Simulation summary

formula & symmetry & functional & result \\
\hline
PuPtPbO$_6$ & P$\bar{3}$1c, no. 163 & r2SCAN shifted to the HSE06 gap & ordinary refractive index at 589 nm 2.56; n$_c$(589 nm) 2.39 \\
SnCuCoTi & F$\bar{4}$3m, no. 216 & r2SCAN & E above hull 85 meV per atom; energy of cohesion 4.34 eV per atom; crystal density 8.41 g/cc; formation energy per atom including spin-orbit coupling -0.193 eV per atom \\
CuBaAsS$_3$ & Pbam, no. 55 & r2SCAN & number of 4p electrons per arsenic atom in filled states 2.8; number of 3p electrons per sulfur atom in filled states 4.9; S 3p-band center vs. VBM (occupied states) -3.11 eV \\
lead monoxide & Aem2, no. 39 & r2SCAN+rVV10 & average Bader charge of Pb 1.24 e; average Bader charge of O -1.24 e \\
C12H19Cl3O3Si2 & P-1 & r2SCAN+rVV10 & d$_{NN}$(H–C) 1.08 Å; d$_{NN}$(C–O) 1.35 Å; minimum C–C interatomic distance 1.39 Å; d$_{NN}$(Si–C) 1.82 Å; d$_{NN}$(Si–Cl) 2.04 Å \\
Rh$_{12}$MnCr$_3$ & P4/mmm, no. 123 & r2SCAN & average volume of chromium atoms by Bader partitioning 9.6 Å³; average volume of manganese atoms by Bader partitioning 9.9 Å³; average volume of rhodium atoms by Bader partitioning 14.9 Å³ \\
MoMn5 & F-43m & r2SCAN & ε$_2$ at 0.5 eV excluding the intraband (Drude) term 79; ε$_2$ at 0.75 eV excluding the intraband (Drude) term 53; ε$_2$ at 1 eV excluding the intraband (Drude) term 55; ε$_2$ at 1.25 eV excluding the intraband (Drude) term 47; ε$_2$ at 1.5 eV excluding the intraband (Drude) term 46; ε$_2$ at 2 eV excluding the intraband (Drude) term 38 \\
UBi$_2$Na$_2$S$_6$ & C2/m, no. 12 & r2SCAN+rVV10 shifted to the HSE06 gap & refractive index at 589 nm normal to the ab plane 2.40; refractive index n$_b$ at 589 nm 2.69; index of refraction along a at a wavelength of 589 nm 2.75 \\
CoIr5Ga4 & P4/mmm & r2SCAN & DOS at E$_F$ with SOC 0.26 per eV per atom \\
Nb$_2$FeS$_6$ & C2/m, no. 12 & r2SCAN+rVV10 & d$_{NN}$(Fe–S) 2.24 Å; d$_{NN}$(Nb–S) 2.49 Å \\
In$_2$AgPt$_9$ & P4/mmm, no. 123 & r2SCAN & ε$_2$ at 3 eV excluding the intraband (Drude) term 13; ε$_2$ at 5 eV excluding the intraband (Drude) term 5.7 \\
RuNiBa$_2$Si$_2$ & P$\bar{4}$m2, no. 115 & HSE06 & calculated bandgap 0.00 eV \\